Computed values

At the DFT-r2SCAN level, He trapped at a vacancy of Si in RhSi in Pnma (He next to 4 Rh) shows a Bader charge of He of -0.07 e and a Bader volume of He of 5.3 Å³.